First-principles data

[WC] tetragonal HfZr2TiO8 (I-4): formation energy = -3.53 eV atom⁻¹
[DFT-PBEsol] tetragonal LiMg6GaO8 (P4/mmm) (remark: doubtful: it includes the strain energy of another functional's geometry): formation energy = -2.55 eV atom⁻¹
[DFT-PBEsol] monoclinic Ga2Sb2Se3Te3 (C2/m): formation energy = -0.21 eV atom⁻¹
[DFT (LDA)] hexagonal Y2ScAlO6 (P-6m2): formation energy = -3.81 eV atom⁻¹